Simulation summary

## C40H28N2NiO6 (P-1)
r2SCAN+rVV10 results
mean Bader charge (N): -1.31 e
mean Bader charge (H): 0.07 e
mean Bader charge (Ni): 1.32 e
mean Bader charge (C): 0.16 e
mean Bader charge (O): -1.20 e

## Sc5TiRu6 (Immm)
r2SCAN meta-GGA results
mean Bader charge (Sc): 1.48 e
mean Bader charge (Ti): 1.39 e
mean Bader charge (Ru): -1.46 e

## YMgCrS4 (Imma)
r2SCAN meta-GGA results
mean Bader charge (Y): 2.03 e
mean Bader charge (Mg): 1.69 e
mean Bader charge (Cr): 1.45 e
mean Bader charge (S): -1.29 e

## TlCdCrF6 (Imma)
r2SCAN+U results
mean Bader charge (Tl): 0.92 e
mean Bader charge (Cd): 1.52 e
mean Bader charge (Cr): 2.06 e
mean Bader charge (F): -0.75 e